Formula	Case	Theory	Remark	Thermodynamic energy threshold E_thr at 0 K [eV]
dissociative electron capture by RhI yielding Rh⁻ + I in the gas phase	-	ωB97M-V//ωB97X-D3(BJ)	not checked against measurements; includes a large, rough spin-orbit shift; an atom's spin-orbit lowering may be too small	1.74
the gas-phase dissociative ionization e⁻ + HCNH → NH + CH⁺ + 2 e⁻	parent molecule: iminomethyl radical	CCSD(T)//ωB97X-D3(BJ)	not checked against measurements	17.48